Simulation summary

formula & symmetry & case & theory & result \\
\hline
CuS$_{2}$Y & P3m1 & at 300 K & r²SCAN & median mean free path of heat carriers 45 nm; median phonon group velocity (heat-carrying modes) 2.6 km s⁻¹; median lifetime of heat-carrying phonons 15 ps \\
Zn3V4(PO4)6 & P-1 & - & r²SCAN+U and HSE06 & high-frequency dielectric constant 3.28; ionic dielectric constant 6.18; refraction index 1.81; birefringence 0.046; below-gap reflectance 0.083; electronic polarisability 42.0 Å³ per formula unit \\
FePtSbO6 & P-31c & - & r²SCAN+U & cell volume per atom 11.0 Å3/atom \\
AsCoLi & P4/nmm & - & r²SCAN & u$_{rms}$,∥c(Li, 298 K) 0.118 Å; 298 K rms displacement ⟨u_⊥c²⟩^(1/2) of lithium atoms 0.132 Å; u$_{rms}$,∥c(Co, 298 K) 0.090 Å; 298 K rms displacement ⟨u_⊥c²⟩^(1/2) of cobalt atoms 0.076 Å; u$_{rms}$,∥c(As, 298 K) 0.089 Å; 298 K rms displacement ⟨u_⊥c²⟩^(1/2) of arsenic atoms 0.078 Å \\